α-cristobalite SiO2(101) with 4.9 NH2 per nm², etch step (*O)3Si(OH) + H2O(g) + H2O(g) → (*O)2Si(OH)2 + *OH + H2O(g) (H2O breaking the Si-O back bond, with a second H2O as the proton's relay), 1.63 nm² cell | HSE06-D3(BJ)//r2SCAN+rVV10 (remark: the surface is metastable, as it has a lower form) | vacuum-aligned lowest unoccupied level of the product slab, free of gaseous products -0.67 eV